When InGaNAs [P3m1, trigonal] is calculated with DFT (LDA), the wavenumber of the lowest-lying optical phonon at the Brillouin zone centre (negative if imaginary) is 67.32 1/cm.
When CdZnS2 [P3m1, trigonal] (under uniaxial strain of +3% in the [11-20] direction) is calculated with hybrid DFT (HSE06), the calculated band gap is 2.35 eV.